DFT results

PBEsol run on KNaO₆Ta₂ [Amm2, orthorhombic] finished: lowest ω_opt(Γ) (< 0 if imaginary) = 40.49 1/cm, average high-frequency dielectric constant = 5.409, isotropically averaged refractive index n(λ → ∞) = 2.326
PBEsol run on Al₃AsN₂ [I4̄m2, tetragonal] finished: near-Fermi-level density of states (DOS, window half-width ≈ 0.2 eV) = 0.107 states/eV per atom
HSE06 run on Cu₂GeO₄ [C2/c, monoclinic], -1.5% biaxial strain parallel to (110) finished: V/N = 10.7 A^3/atom
r2SCAN run on BeHgCuSe3 [Imm2] (remark: doubtful: the result may have an error that comes from the set-up or the analysis) finished: Se-site bond distance averaged over the first neighbor shell = 2.386 Å
PBEsol run on AsBi₂In₄N [P3m1, trigonal], cell parameters taken from In₄NAsSb₂ finished: near-Fermi-level density of states (DOS, window half-width ≈ 0.2 eV) = 0.340 states/eV per atom
PBEsol run on Ag₆Co [R3̄m, rhombohedral] finished: V/N = 15.9 A^3/atom
HSE06 run on TiVO4 [I-4m2] finished: computed band gap = 0.00 eV
PBEsol run on Co₃Fe₃Pt₂ [P4mm, tetragonal] finished: near-Fermi-level density of states (DOS, window half-width ≈ 0.2 eV) = 0.755 states/eV per atom, DOS spin polarization near EF = -46.58 %, highest spin moment of any atom = 2.796 Bohr magnetons, orbital moment m_orb of the most strongly magnetic element = 0.052 Bohr magnetons
LDA run on Au₄GaMg₃ [P4/mmm, tetragonal] finished: near-Fermi-level density of states (DOS, window half-width ≈ 0.2 eV) = 0.282 states/eV per atom
r²SCAN+D3(BJ) run on Se [P4₂/mnm, tetragonal], at p = 4 GPa finished: near-Fermi-level density of states (DOS, window half-width ≈ 0.2 eV) = 0.655 states/eV per atom, average Fermi velocity = 6.064 10⁵ m/s
HSE06+D3(BJ) run on Al₂Cd₂O₄Se [P3̄m1, trigonal] (remark: doubtful: it includes the strain energy of another functional's geometry) finished: formation energy from the elements = -1.90 eV/atom
HSE06 run on HgSnTe₄Zn₂ [C2/m, monoclinic] (remark: doubtful: it includes the strain energy of another functional's geometry) finished: formation energy from the elements = -0.23 eV/atom